Simulation summary

| crystal | symmetry | theory | result |
|---|---|---|---|
| Ba4AlNbO8 | Cmmm | r2SCAN | electric field gradient (EFG) V_zz at aluminum nuclei -2.97 ×10²¹ V/m²; (V_xx − V_yy)/V_zz at the Al site 0.01; Al NQCC (absolute value) 10.5 MHz; highest ν_NQR(Al) 3.16 MHz; electric field gradient (EFG) V_zz at niobium nuclei -1.03 ×10²¹ V/m²; (V_xx − V_yy)/V_zz at the Nb site 0.05 |
| K2Mg3SiAs4 | C222 | r2SCAN+rVV10 | electric field gradient (EFG) V_zz at potassium nuclei 0.93 ×10²¹ V/m²; (V_xx − V_yy)/V_zz at the K site 0.97; K NQCC (absolute value) 1.35 MHz; highest ν_NQR(K) 0.773 MHz; electric field gradient (EFG) V_zz at silicon nuclei 0.185 ×10²¹ V/m²; (V_xx − V_yy)/V_zz at the Si site 0.01 |
| Cs2PbCdBr6 | Fm-3m | r2SCAN+rVV10 | electric field gradient (EFG) V_zz at cesium nuclei 0.00 ×10²¹ V/m²; electric field gradient (EFG) V_zz at lead nuclei 0.00 ×10²¹ V/m²; electric field gradient (EFG) V_zz at cadmium nuclei 0.00 ×10²¹ V/m²; electric field gradient (EFG) V_zz at bromine nuclei 22.9 ×10²¹ V/m²; (V_xx − V_yy)/V_zz at the Br site 0.00; Br NQCC (absolute value) 171 MHz |
| alpha-SrUO₄ | - | r2SCAN | electric field gradient (EFG) V_zz at strontium nuclei -2.35 ×10²¹ V/m²; (V_xx − V_yy)/V_zz at the Sr site 0.00; Sr NQCC (absolute value) 17.3 MHz; highest ν_NQR(Sr) 2.89 MHz; electric field gradient (EFG) V_zz at uranium nuclei 20.1 ×10²¹ V/m²; (V_xx − V_yy)/V_zz at the U site 0.00 |
| trigonal Mg₂Rh₃Sb | P-3m1 | r2SCAN | electric field gradient (EFG) V_zz at magnesium nuclei 0.06 ×10²¹ V/m²; (V_xx − V_yy)/V_zz at the Mg site 0.00; Mg NQCC (absolute value) 0.301 MHz; highest ν_NQR(Mg) 0.090 MHz; electric field gradient (EFG) V_zz at antimony nuclei -0.62 ×10²¹ V/m²; (V_xx − V_yy)/V_zz at the Sb site 0.00 |
| Sr2ZnAl2 | Immm | r2SCAN | electric field gradient (EFG) V_zz at strontium nuclei 3.76 ×10²¹ V/m²; (V_xx − V_yy)/V_zz at the Sr site 0.34; Sr NQCC (absolute value) 27.7 MHz; highest ν_NQR(Sr) 4.57 MHz; electric field gradient (EFG) V_zz at zinc nuclei 3.78 ×10²¹ V/m²; (V_xx − V_yy)/V_zz at the Zn site 0.03 |
| trigonal Li₂PoBr₆ | P-31m | r2SCAN+rVV10 | electric field gradient (EFG) V_zz at lithium nuclei -0.006 ×10²¹ V/m²; (V_xx − V_yy)/V_zz at the Li site 0.00; Li NQCC (absolute value) 0.0054 MHz; highest ν_NQR(Li) 0.0027 MHz; electric field gradient (EFG) V_zz at polonium nuclei -1.29 ×10²¹ V/m²; (V_xx − V_yy)/V_zz at the Po site 0.00 |
| tetragonal WCo₃ | I4/mmm | r2SCAN | electric field gradient (EFG) V_zz at tungsten nuclei 0.21 ×10²¹ V/m²; (V_xx − V_yy)/V_zz at the W site 0.00 |
| monoclinic BaCa₂LaTe₄ | P2/m | r2SCAN+rVV10 | electric field gradient (EFG) V_zz at barium nuclei -1.22 ×10²¹ V/m²; (V_xx − V_yy)/V_zz at the Ba site 0.67; Ba NQCC (absolute value) 6.95 MHz; highest ν_NQR(Ba) 3.73 MHz; electric field gradient (EFG) V_zz at lanthanum nuclei -1.27 ×10²¹ V/m²; (V_xx − V_yy)/V_zz at the La site 0.28 |
| trigonal InSnSe | P-3m1 | r2SCAN+rVV10 | electric field gradient (EFG) V_zz at indium nuclei -8.99 ×10²¹ V/m²; (V_xx − V_yy)/V_zz at the In site 0.00; In NQCC (absolute value) 168 MHz; highest ν_NQR(In) 28.0 MHz; electric field gradient (EFG) V_zz at tin nuclei 3.75 ×10²¹ V/m²; (V_xx − V_yy)/V_zz at the Sn site 0.00 |
| tetragonal VRhZn | P4/nmm | r2SCAN | electric field gradient (EFG) V_zz at vanadium nuclei 0.69 ×10²¹ V/m²; (V_xx − V_yy)/V_zz at the V site 0.00; V NQCC (absolute value) 0.864 MHz; highest ν_NQR(V) 0.185 MHz; electric field gradient (EFG) V_zz at rhodium nuclei -5.25 ×10²¹ V/m²; (V_xx − V_yy)/V_zz at the Rh site 0.00 |
| tetragonal Hf₂ZrGa₂ | P4/mbm | r2SCAN | electric field gradient (EFG) V_zz at hafnium nuclei 7.11 ×10²¹ V/m²; (V_xx − V_yy)/V_zz at the Hf site 0.71; Hf NQCC (absolute value) 579 MHz; highest ν_NQR(Hf) 117 MHz; electric field gradient (EFG) V_zz at zirconium nuclei 5.26 ×10²¹ V/m²; (V_xx − V_yy)/V_zz at the Zr site 0.00 |